Task: estimate the LAK with a full core hole on r²SCAN geometries result for an O atom (neighbours Ga at 1.82 Å (which has 4 O), Ga at 1.94 Å (5 O), Zn at 1.99 Å (4 O)) in amorphous InGaZnO4 (cooled at 270 K/ps) (defect-free, quenched sample 8, 1 eV broadening, energy scale calibrated to ZnO's measured peak) (remark: not checked against measurements; a learned potential made the glass).
Answer: O K-edge XAS peak cross-section (1st of 4 peaks) 1.10 Mb, O K-edge XAS intensity at the top of peak 2 of 4 (as a cross section) 0.63 Mb, O K-edge absorption cross section at the 3rd of 4 peaks 0.57 Mb and σ$_{peak}$ (O K-edge, peak 4 of 4) 0.65 Mb